DFT results

formula; space group; system; theory; remark; calculated band gap E_g [eV]
orthorhombic Mn5Ir; Amm2, orthorhombic; -; r2SCAN; -; 0.00
trigonal ordered Sn2PbS1.5Te1.5; P3m1, trigonal; -; PBEsol0; doubtful; 0.77
V12SnAs3; Fm-3; -; PBEsol; -; 0.00
PuRu3B2; P6/mmm; -; HSE06; -; 0.00
orthorhombic TaWMo4CuIr; Pmm2, orthorhombic; +3% biaxial strain in the (010) plane, other dimensions held; PBEsol; -; 0.00
tetragonal Fe4Co3; I4/mmm, tetragonal; at 12 GPa; PBEsol+DMFT; -; 0.00
rhombohedral Ga4BP5; R3m, rhombohedral; at 9 GPa; HSE06; -; 1.52
cubic KNiCl3; Pm-3m, cubic; on the lattice of KHgCl3; r2SCAN; -; 1.19